## Co6Sn6Ti (space group P6/mmm)
GGA-PBEsol results
volume: 15.3 Å³/atom